A neutral Be atom on In's site in clean InP(110) (1.47 nm² cell) was studied in r2SCAN+rVV10, where its ⟨d(Be–host)⟩ for the bonds of Be in the top atomic layer equals 2.15 Å, its ⟨d(Be–host)⟩ for Be in atomic layer 2 equals 2.22 Å, its average Be–host bond length for Be in the third atomic layer equals 2.25 Å, its mean length of the Be atom's bonds to the host in the fourth atomic layer equals 2.25 Å and its mean distance from beryllium in the sixth atomic layer to its bonded host neighbours equals 2.25 Å.